- Ca$_{3}$GeN (Pm$\bar{3}$m): r2SCAN ΔE$_{f}$ -0.87 eV atom⁻¹